First-principles data

Formula; Symmetry; Functional; Remark; Energy relative to the composition-weighted average of FeCoSn2 and FeNiSn2 in their P6/mmm forms [meV atom⁻¹]
Sn6Ni2CoFe3; Cmmm; LDA; doubtful: it includes the strain energy of another functional's geometry; -1.119